- triclinic LuScSiGeO₇ (space group P1, No. 1): DFT-PBEsol excess enthalpy over a mechanical mixture of C2 LuScSi₂O₇ and C2 LuScGe₂O₇ 6.342 meV per atom